Computed values

Compound & System & Theory & Remark & Result \\
\hline
Ti(CH3)Cp adsorbed on Si-terminated C49-TiSi2(021) (axes a < c < b) & - & RPBE//rev-vdW-DF2 & the same calculation in rev-vdW-DF2 missed its lab check & formation energy (against Ti(s), CH4(g) and H2(g)) 5.68 eV \\
Ru(CH3C(O)CHC(CH2)O)(acac)2 adsorbed on Ru(10-15) & acac: acetylacetonate & optB88-vdW//rev-vdW-DF2 & the same calculation in rev-vdW-DF2 missed its lab check & formation energy (against Ru(s), CH4(g), H2O(g) and H2(g)) 10.71 eV \\
molecular O2 interstitial defect in amorphous GaZnO (Ga/Zn = 2/1) & at a void-edge site hosting molecular O2 (S = 1) at q = 0, neither O coordinated to a metal, E_F = E_C, O2 gas reference & HISS & a learned potential made the glass; not checked against measurements, and a related check on crystals missed; without dispersion; one site in one model & formation energy (charge 0) 0.35 eV; formation energy (charge -1) -0.69 eV; formation energy (charge -2) -1.79 eV \\
Mo(C2H5)Br3 adsorbed on the Mo(110) surface & - & RPBE//rev-vdW-DF2 & the same calculation in rev-vdW-DF2 missed its lab check; some starts fell apart, so it may be short-lived & formation energy (against Mo(s), HBr(g), CH4(g) and H2(g)) -2.10 eV \\